MgTiCdGa (space group Pmmm, No. 47), under biaxial strain of -1.5% in the (010) plane, other dimensions fixed by r²SCAN → mean distance to the nearest neighbour 2.833 Å, shortest distance from Ti to its first shell of neighbours 2.833 Å, longest distance from Ti to its first shell of neighbours 2.963 Å
Ga$_{4}$Te$_{2}$SeS (space group Pm, No. 6), under uniaxial strain of +2% in the [010] direction, other dimensions fixed by HSE06+D3 → mean distance to the nearest neighbour 2.469 Å, shortest distance from S to its first shell of neighbours 2.343 Å, longest distance from S to its first shell of neighbours 2.421 Å
β-MoSi$_{2}$, under uniaxial strain of +3% in the [0001] direction, other dimensions fixed by HSE06 → mean distance to the nearest neighbour 2.602 Å, shortest distance from Mo to its first shell of neighbours 2.612 Å, longest distance from Mo to its first shell of neighbours 2.660 Å
6R-TaS$_{2}$, +2.4% [11$\bar{2}$0]/[0001] shear strain by r2SCAN+D3(BJ) → mean distance to the nearest neighbour 2.463 Å, shortest distance from Ta to its first shell of neighbours 2.458 Å, longest distance from Ta to its first shell of neighbours 2.474 Å
NaLiZnS$_{2}$ (space group P3m1, No. 156), under biaxial strain of +1.5% in the (0001) plane, other dimensions fixed by HSE06 → mean distance to the nearest neighbour 2.466 Å, shortest distance from S to its first shell of neighbours 2.320 Å, longest distance from S to its first shell of neighbours 2.563 Å
CuAlSSe (space group I212121), +3% biaxial strain in the (010) plane, other dimensions held by HSE06 → mean distance to the nearest neighbour 2.361 Å, shortest distance from Cu to its first shell of neighbours 2.402 Å, longest distance from Cu to its first shell of neighbours 2.505 Å
ZrGeO$_{4}$ (space group R$\bar{3}$m, No. 166), lattice fixed to that of ZrHfO$_{4}$ by r²SCAN → mean distance to the nearest neighbour 2.148 Å, mean distance from the Ge site to its 8 nearest neighbours 2.153 Å
Au2AlInS4 (space group P2221), on the lattice of Au2ScInS4 by GGA-PBEsol → mean distance to the nearest neighbour 2.370 Å, mean distance from the Al site to its 4 nearest neighbours 2.305 Å
Zr$_{3}$IrCo$_{2}$ (space group P$\bar{3}$m1, No. 164), lattice fixed to that of Ti$_{3}$IrCo$_{2}$ by GGA-PBEsol → mean distance to the nearest neighbour 2.525 Å, mean distance from the Zr site to its first shell of neighbours 2.723 Å
alpha-Na$_{2}$UO$_{4}$, +4.5% [010]/[100] shear strain by r²SCAN → mean distance to the nearest neighbour 2.118 Å, shortest distance from U to its first shell of neighbours 1.909 Å, longest distance from U to its first shell of neighbours 1.928 Å
Nb4Ta3Mo2 (space group P-3m1), on the lattice of Nb4W3Mo2 by r²SCAN → mean distance to the nearest neighbour 2.772 Å, mean distance from the Ta site to its first shell of neighbours 2.931 Å
In$_{2}$AlAs$_{2}$Sb (space group P$\bar{3}$m1, No. 164), under biaxial strain of -1.5% in the (0001) plane, other dimensions fixed by r²SCAN → mean distance to the nearest neighbour 2.763 Å, shortest distance from Al to its first shell of neighbours 2.651 Å, longest distance from Al to its first shell of neighbours 2.651 Å
Ti$_{3}$Cu$_{4}$ (space group I4/mmm, No. 139), under uniaxial strain of -2.4% in the [001] direction, other dimensions fixed by r²SCAN → mean distance to the nearest neighbour 2.562 Å, shortest distance from Cu to its first shell of neighbours 2.529 Å, longest distance from Cu to its first shell of neighbours 3.115 Å
NdPt$_{2}$SiGe (space group I4mm, No. 107), +2.4% [001]/[100] shear strain by GGA-PBEsol → mean distance to the nearest neighbour 2.571 Å, shortest distance from Si to its first shell of neighbours 2.421 Å, longest distance from Si to its first shell of neighbours 2.431 Å
FeSi (space group P21/c), +1.6% uniaxial strain along [100], other dimensions held by r²SCAN → mean distance to the nearest neighbour 2.308 Å, shortest distance from Si to its first shell of neighbours 2.308 Å, longest distance from Si to its first shell of neighbours 2.784 Å
Mg4Sn3GeAs8 (space group P1), +2% uniaxial strain along [001], other dimensions held by HSE06 → mean distance to the nearest neighbour 2.564 Å, shortest distance from Ge to its first shell of neighbours 2.450 Å, longest distance from Ge to its first shell of neighbours 2.462 Å
VCd$_{3}$ (space group Pm$\bar{3}$m, No. 221), lattice fixed to that of NbCd$_{3}$ by r²SCAN → mean distance to the nearest neighbour 3.025 Å, mean distance from the V site to its 12 nearest neighbours 3.025 Å
Fe3Si (space group Fm-3m), -4.5% uniaxial strain along [111], other dimensions held by GGA-PBEsol → mean distance to the nearest neighbour 2.284 Å, shortest distance from Si to its first shell of neighbours 2.281 Å, longest distance from Si to its first shell of neighbours 2.384 Å
AsGa$_{3}$N$_{4}$ (space group Pmm2, No. 25), lattice fixed to that of InGa$_{3}$N$_{4}$ by r²SCAN → mean distance to the nearest neighbour 1.970 Å, mean distance from the As site to its 4 nearest neighbours 2.149 Å
NaBaAgGeS$_{4}$ (space group I$\bar{4}$, No. 82), lattice fixed to that of NaBaAgSnS$_{4}$ by GGA-PBEsol → mean distance to the nearest neighbour 2.484 Å, mean distance from the Ge site to its 4 nearest neighbours 2.241 Å
Pb4Cd2TeSSe4 (space group C2, #5), +1.6% biaxial strain in the (100) plane, other dimensions held by HSE06 → mean distance to the nearest neighbour 2.855 Å, shortest distance from Se to its first shell of neighbours 2.755 Å, longest distance from Se to its first shell of neighbours 3.301 Å
Ba4Au2BiP (space group Pmmm), +3.38% shear strain between [001] and [010] by HSE06 → mean distance to the nearest neighbour 3.424 Å, shortest distance from Au to its first shell of neighbours 3.384 Å, longest distance from Au to its first shell of neighbours 4.075 Å
Fe$_{3}$CoMn$_{2}$ (space group C2/m, No. 12), under biaxial strain of +1.6% in the (001) plane, other dimensions fixed by GGA-PBEsol (remark: doubtful) → mean distance to the nearest neighbour 2.439 Å, shortest distance from Fe to its first shell of neighbours 2.443 Å, longest distance from Fe to its first shell of neighbours 2.514 Å
NiO, two-dimensional crystal by GGA-PBEsol → mean distance to the nearest neighbour 1.887 Å, height between the outermost atoms 0.028 Å, lattice constant a 3.774 Å, mean distance from the Ni site to its 4 nearest neighbours 1.887 Å